Calculated properties

Formula  Symmetry  Theory  Result
RbHg$_{3}$F$_{9}$  P6/mmm, No. 191  DFT (r2SCAN)  L* value 53; CIELAB red-green coordinate a* 7; b* (CIELAB color) 34; chroma C* 35
Mg$_{6}$Ga$_{5}$  C2/m, No. 12  DFT (r2SCAN)  ρλ along the worst axis 16.4 ×10⁻¹⁶ Ω m²
MgGaAlSe$_{4}$  I$\bar{4}$, No. 82  r2SCAN+rVV10  linear pressure coefficient of E$_{g}$ 87.2 meV/GPa; calculated volume deformation potential of the band gap a$_{V}$ -3.54 eV; calculated dE_g^dir/d ln V -3.23 eV; bulk modulus (K) 40.6 GPa
Cs$_{2}$PtF$_{6}$ (caesium hexafluoroplatinate(IV))  P$\bar{3}$m1, No. 164  DFT (r2SCAN)  formation energy per atom -2.4 eV per atom